Simulation summary

When ordered Cd₀.₂₅Hg₀.₇₅Te (space group #215) is calculated with Stillinger-Weber (force field), the VRH shear modulus G is 15.72 GPa, the VRH Young's modulus is 41.97 GPa, the HgTe–CdTe mixing energy (F4̄3m endmembers as reference) is 0.015 meV/atom, the Hill-averaged Poisson ratio is 0.335, the longitudinal acoustic velocity (polycrystalline average) is 2.901 km s⁻¹ and the shear sound speed (polycrystalline) is 1.445 km s⁻¹.
When ordered Sn₀.₅Ge₀.₅O₂ (space group #65) is calculated with DFT (LDA) (remark: doubtful: it includes the strain energy of another functional's geometry), the heat of formation is -1.99 eV per atom.